DFT results

Crystal	System	Theory	Remark	Ge–Al distance to the 3 nearest Al neighbors [Å]	d(Ge–Al) for the 4th nearest Al atom [Å]
B3 AlAs	Ge dopant on an As site, charge state +1, 2 unpaired electrons	GGA-PBEsol	rough, as its electronic state depends on the k-points	2.47	2.50